First-principles data

Task: estimate the GGA-PBEsol result for SrCa2Cu9 (R-3m).
Answer: electronic DOS in a window of about ±0.4 eV centered on the Fermi energy 0.448 states/eV per atom

Q: What does GGA-PBEsol give for Pd6NiAg (P4/mmm) (+1% uniaxial strain along [001])?
A: The electronic DOS in a window of about ±0.2 eV centered on the Fermi energy is 1.536 states/eV per atom, the spin polarization near the Fermi level is -40.22 %, the max. atomic spin moment ms is 0.761 Bohr magnetons, the orbital part of the moment on the most strongly magnetic element is 0.096 Bohr magnetons, the strain-induced change in total energy is 0.460 meV per atom and the applied uniaxial stress (σ > 0 for tension) is 1.072 GPa.

Task: estimate the GFN1-xTB (tight binding) result for PbTe (P63/mmc) (-2% uniaxial strain along [0001]).
Answer: strain-induced change in total energy 2.141 meV per atom and applied uniaxial stress (σ > 0 for tension) -1.119 GPa

Q: What does HSE give for Mg5Mn2Se3Te4 (R3m)?
A: The max. atomic spin moment ms is 4.514 Bohr magnetons.

Q: What does PBEsol+DMFT give for IrCo2Cu2Al (#44) (at 12 GPa)?
A: The highest long-lived on-site d-electron moment in the paramagnetic (PM) phase is 0.822 Bohr magnetons, the largest instantaneous d-electron local moment is 1.556 Bohr magnetons and the quasiparticle mass enhancement factor m*/mb is 2.202.

Task: estimate the r²SCAN result for YLuIn2O6 (P-3m1).
Answer: formation energy from the elements -2.85 eV atom⁻¹

Q: What does PBEsol+DMFT give for Cr2PdTe6 (#162) (+1% uniaxial strain along [11-20], other dimensions held)?
A: The highest long-lived on-site d-electron moment in the paramagnetic (PM) phase is 3.153 Bohr magnetons and the largest instantaneous d-electron local moment is 3.407 Bohr magnetons.

Q: What does MACE-MPA-0 (machine-learned potential) give for MnRu2Li (Fm-3m) (remark: not the ground state)?
A: The Voigt–Reuss–Hill shear modulus is 67.36 GPa, the modulus of elasticity (Hill average) is 177.0 GPa, the elastic constant C11 is 217.9 GPa, the elastic constant C12 is 129.2 GPa, the elastic constant C44 is 89.14 GPa and the ν (Hill average) is 0.314.

Task: estimate the GGA-PBEsol result for RuPt2Ni2Co5 (P4mm).
Answer: formation energy from the elements 0.15 eV atom⁻¹

Q: What does BEEF-vdW give for Co2Pt2Ni3 (#8)?
A: The electronic DOS in a window of about ±0.2 eV centered on the Fermi energy is 1.092 states/eV per atom, the spin polarization near the Fermi level is -73.47 % and the max. atomic spin moment ms is 1.857 Bohr magnetons.

Task: estimate the MS0 result for C4H6Cl10Ge4 (#2).
Answer: theoretical VBM–CBM gap 4.62 eV

Task: estimate the SCAN result for Ba2ZrPbO6 (P4/mmm).
Answer: effective mass of electrons 0.22 m₀

Q: What does B3PW91 give for CdHfN2 (P3m1)?
A: The atomic volume is 13.6 Å³ per atom.

Task: estimate the HSE result for PbGe2Cl6 (#12) (-3% uniaxial strain along [100], other dimensions held).
Answer: theoretical VBM–CBM gap 3.72 eV

Q: What does HSE06+D3(BJ) give for C20H16Br4FeS8Se8 (#2) (+1% uniaxial strain along [010])?
A: The max. atomic spin moment ms is 4.026 Bohr magnetons.

Task: estimate the r²SCAN result for Ti3TaAl2N2 (#164) (-0.5% uniaxial strain along [11-20]).
Answer: atomic volume 13.2 Å³ per atom

Task: estimate the HISS result for Pt2Ni2Ru3Rh (#107).
Answer: atomic volume 13.0 Å³ per atom

Task: estimate the AM05 result for Ba2CoOsO6 (#139) (on the lattice of Sr2CoOsO6).
Answer: electronic DOS in a window of about ±0.2 eV centered on the Fermi energy 0.767 states/eV per atom, spin polarization near the Fermi level 22.65 % and max. atomic spin moment ms 2.532 Bohr magnetons

Task: estimate the r²SCAN result for Rh4LiGaGe2 (P4/mmm).
Answer: atomic volume 13.2 Å³ per atom

Q: What does r²SCAN give for Sn5Si10C (#156)?
A: The formation energy from the elements is 0.28 eV atom⁻¹.

Q: What does GGA-PBEsol give for Fe3CuSi4 (#146)?
A: The magnetic moment is 0.12 Bohr magnetons per atom.

Task: estimate the HSE12s result for C3H7NO2Se (#19).
Answer: theoretical VBM–CBM gap 5.62 eV

Q: What does WC give for LaCuF4 (#123) (remark: doubtful)?
A: The direction-averaged hole mass mh (harmonic mean) is 8.677 m₀.

Q: What does MACE-MPA-0 (machine-learned potential) give for copper germanium selenide (Cu2GeSe3) (#8) (remark: without LO-TO splitting)?
A: The highest-frequency Γ mode without LO–TO splitting is 241 cm-1.

Q: What does HSE give for Ag5Sn2 (#123)?
A: The formation energy from the elements is 0.06 eV atom⁻¹.

Q: What does r²SCAN+rVV10 give for Sn2Pt3SSe9 (Cm) (remark: doubtful: it includes the strain energy of another functional's geometry)?
A: The formation energy from the elements is -0.48 eV atom⁻¹.

Task: estimate the PET-MAD-S 1.6 (machine-learned potential) result for Na2I3BrF2 (#107).
Answer: atomic volume 28.7 Å³ per atom

Q: What does HSE give for CsCdCoH6 (#149) (at 9 GPa)?
A: The a-axis lattice constant is 4.562 Å, the lattice parameter c is 5.733 Å, the volumetric mass density is 4.988 g cm⁻³, the ⟨dNN⟩ is 1.680 Å, the shortest bond length from H to its first coordination sphere is 1.509 Å and the d_max from H to its first coordination shell is 1.509 Å.

Task: estimate the MACE-MPA-0 (machine-learned potential) result for Ti6Si2BC (#12) (+2% biaxial strain in the (001) plane).
Answer: strain-induced change in total energy 9.035 meV per atom and average in-plane stress (tensile positive) 5.199 GPa

Task: estimate the GGA-PBEsol result for W2MnPtNi2 (#99) (+0.8% biaxial strain in the (100) plane).
Answer: atomic volume 13.3 Å³ per atom

Q: What does PET-OMAD-S (machine-learned potential) give for Ge13C (Imm2)?
A: The formation energy from the elements is 0.15 eV atom⁻¹.

Task: estimate the r²SCAN result for Ga2As2Se3Te3 (#10).
Answer: electronic DOS in a window of about ±0.2 eV centered on the Fermi energy 0.343 states/eV per atom